Computed values

Task: estimate the r2SCAN result for the (1-10) surface of Sc7Sb9S24 [P1].
Answer: surface energy 0.5 J/m2

Q: What does r2SCAN+U, of the electrons alone, at long wavelengths give for O5TaV [#9]?
A: The birefringence is 0.376 and the refractive index is 2.456.

Task: estimate the r2SCAN result for Si6TaW2 [#139].
Answer: energy of formation -0.3 eV/atom

Q: What does PBEsol give for AsPaSe [#129] (remark: the magnetic order is undecided)?
A: The net moment is 0.0 μB/atom.

Q: What does r2SCAN give for Li3NbO4 [Pmn21]?
A: The density is 3.31 g/cm³, the energy above competing phases is 21 meV/atom and the cohesive energy is 5.42 eV/atom.

Q: What does r2SCAN give for Bi3LuO6 [#159]?
A: The net moment is 0.0 μB/atom.

Q: What does r2SCAN, intrinsic part, bands filled at 300 K give for PtSeY [#129] (remark: two meshes differ by 29)?
A: The spin Hall conductivity in r2SCAN with the spin along its own flow is 18 ħ/e S/cm.

Task: estimate the r2SCAN+rVV10 result for CdHfN2 (110) [#122].
Answer: surface energy 2.0 J/m2